crystal & space group & case & functional & remark & formation energy E_f [eV] \\
\hline
TaWMo & I4mm, #107 & neutral antisite Mo on the W sublattice, 27-atom cell, from the pure elements & LDA & doubtful: it includes the strain energy of another functional's geometry & 0.0 \\
Ta2O5 & Pbam & neutral Ta interstitial, 28-atom cell, O-rich & MACE-MPA-0 (machine-learned potential) & - & 13.0 \\
ordered Al1.5Ga0.5O3 & R3, #146 & neutral O vacancy (site 1 of 2), 40-atom cell, from the pure elements & PBEsol+D3(BJ) & doubtful: it includes the strain energy of another functional's geometry & 5.8 \\
L10 NiFe & P4/mmm, #123 & neutral interstitial O atom, 32-atom cell, Fe-rich & r2SCAN & - & 0.1 \\